Q: What does r2SCAN meta-GGA give for Cu2LaO7Ra2Tl (No. 25)?
A: The electron effective mass is 0.92 m₀.

Task: estimate the r2SCAN meta-GGA result for Cu2ZrS3 (C2/m).
Answer: electron effective mass 0.83 m₀